First-principles data

| crystal | system | method | remark | result |
|---|---|---|---|---|
| TiN(111)/m-HfO₂(001)/TiN(111) stack | Ti atom (bonded to 4 N at 2.05 to 2.11 Å and 1 O at 2.23 Å; bonded to the added N; in the electrode's outer plane) at interstitial N (1.4 Å outside the electrode's outer plane) in a stack | LAK ΔSCF on r2SCAN geometries | atoms' shifts narrowly missed their lab check; one small model of the interface | Ti 2p3/2 CEBE (zero at EF, scale calibrated to one measured line) 454.58 eV; Ti 2p core-level shift relative to the mean binding energy inside the defect-free electrode -0.51 eV |
| TiO₂(001) (anatase, hydroxylated, terminal OH at 4.7 nm⁻²) | surface Ti atom (bonded to 5 O, and to O of the adsorbate; 1.6 Å below the adsorbate-free surface's top heavy atom; one of 3 alike) beside intact adsorbed Hf(OMe)4, surface coverage 0.78 nm⁻² | HSE06 ΔSCF on r2SCAN+rVV10 geometries | its lab check passed, but had no case like this; the real surface's full reconstruction is left out; its calibration, in a metal, may not carry over; less sure for a transition metal in a compound | EB(Ti 2p3/2) (adsorbate-free surface E_vac = 0, calibrated to one experimental line) 463.74 eV |
| hydroxylated rutile SnO₂(110), 4.7 OH_t and 4.7 OH_b per nm² | Ti atom (in Cl3Ti; bonded to 3 Cl, and to 2 O of the surface) of the adsorbed product of the step O-H* + TiCl4 → O-TiCl3* + HCl, surface coverage 0.78 nm⁻² | r2SCAN ΔSCF on r2SCAN+rVV10 geometries | its lab check passed, but had no case like this; its calibration, in a metal, may not carry over; the product may have lower forms; less sure for a transition metal in a compound | EB(Ti 2p3/2) (adsorbate-free surface E_vac = 0, calibrated to one experimental line) 462.80 eV |
| clean TiN(100) | surface Ti atom (bonded to H and 5 N; 0.1 Å below the adsorbate-free surface's top heavy atom) beside intact adsorbed AlHMe2, surface coverage 0.86 nm⁻² | PBEsol ΔSCF on r2SCAN+rVV10 geometries | its lab check passed, but had no case like this; its calibration, in a metal, may not carry over | binding energy of the Ti 2p3/2 photoemission line (zero at the Fermi level, calibrated using one measured line) 454.73 eV |
| (0001)-oriented hexagonal La₂O₃ with a hydroxylated surface carrying 10.0 OH sites per nm² | Ti atom (in C4H12N2Ti; bonded to 2 N, and to 2 O of the surface) of the adsorbed product of the step O-H* + O-Ti(NMe2)3* → (O)2Ti(NMe2)2* + HNMe2 (earlier: Ti(NMe2)4 binds at O-H and loses NMe2 as HNMe2), surface coverage 0.83 nm⁻² | r2SCAN ΔSCF on r2SCAN+rVV10 geometries | its lab check passed, but had no case like this; one of several forms of this termination; the surface is metastable, as it has a lower form; its calibration, in a metal, may not carry over; the product may have lower forms; a little less sure, as it converged slowly; less sure for a transition metal in a compound | EB(Ti 2p3/2) (adsorbate-free surface E_vac = 0, calibrated to one experimental line) 459.60 eV |
| bare Ti(0001) | surface Ti atom (bonded to 9 Ti, and to O and C of the adsorbate; level with the adsorbate-free surface's top heavy atom; one of 2 alike) beside reacted HCOOH (split into CHO2 (on Ti) and H (on Ti)), coverage 0.84 per nm² | PBEsol ΔSCF on r2SCAN+rVV10 geometries | its lab check passed, but had no case like this; other products may be lower | binding energy of the Ti 2p3/2 photoemission line (zero at the Fermi level, calibrated using one measured line) 453.78 eV; Ti 2p3/2 binding energy shift relative to the substrate peak 0.04 eV |
| amorphous Al₂O₃/amorphous In₃GaZn₂O₈ heterostructure | added Ti atom (bonded to 5 O at 1.74 to 2.08 Å; 2.3 Å into the amorphous In3GaZn2O8 from the interface) at Ti on In's site with added H (charge +2; 1.9 Å into the amorphous In3GaZn2O8 from the interface) in a stack | HSE06 ΔSCF | atoms' shifts narrowly missed their lab check; one small model of the interface | Ti 2p3/2 BE vs. amorphous In₃GaZn₂O₈ VBM (calibrated to one measured line) 456.07 eV |
| TiN(001)/a-ZrO₂/TiN(001) stack with 5.2 extra O atoms per nm² | Ti atom (bonded to 5 N at 2.03 to 2.16 Å and 1 O at 2.19 Å; bonded to the added O; 2.1 Å into the electrode from the electrode's outer plane) at O on N's site (4.3 Å into the electrode from the electrode's outer plane) in a stack | r2SCAN ΔSCF | atoms' shifts narrowly missed their lab check; one small model of the interface | Ti 2p3/2 CEBE (zero at EF, scale calibrated to one measured line) 455.42 eV; Ti 2p core-level shift relative to the mean binding energy inside the defect-free electrode 0.34 eV |